Simulation summary

clean (111) facet of Cu, HfI4 adsorbed on a full inhibitor layer of acetic acid (bound by AcOH → C2H3O2* + ½ H2; 6.7 per nm²), cell footprint 1.48 nm² / rev-vdW-DF2//r²SCAN+rVV10 (remark: not checked against measurements) / adsorption energy of the intact molecule, negative when bound: -0.38 eV
amorphous SiO2 with 4.1 OH/nm², bis(ethylcyclopentadienyl)ruthenium adsorbed on a full inhibitor layer of HCOOH (bound by HCOOH + OH* → CHO2* + H2O; 4.1 per nm²), less one molecule per cell,, cell footprint 1.45 nm² / rev-vdW-DF2//r²SCAN+rVV10 (remark: not checked against measurements; one patch of a glass that a learned potential made; the slab has a lower form) / adsorption energy of the intact molecule, negative when bound: -0.75 eV
clean (110) facet of W, MoCl5 adsorbed on a full inhibitor layer of 1,2,4-triazole (bound by triazole → C2H3N3*; 2.7 per nm²), less one molecule per cell,, cell footprint 1.48 nm² / r²SCAN+rVV10 (remark: not checked against measurements) / adsorption energy of the intact molecule, negative when bound: -6.78 eV
clean (110) facet of Mo, MoCl5 adsorbed on a full inhibitor layer of trimethoxy(propyl)silane (bound by Si(nPr)(OMe)3 → SiC5H13O2* + CH2O* + ½ H2; 2.0 per nm²), less one molecule per cell,, cell footprint 1.54 nm² / rev-vdW-DF2//r²SCAN+rVV10 (remark: not checked against measurements; its electronic state is in doubt) / adsorption energy of the intact molecule, negative when bound: -6.74 eV